Calculated properties

| formula | space group | theory | calculated bandgap [eV] |
|---|---|---|---|
| Se4Te2W3 | P-3m1 | rev-vdW-DF2 | 0.0 |
| Co2AlSi | P4/mmm | PBEsol+DMFT | 0.0 |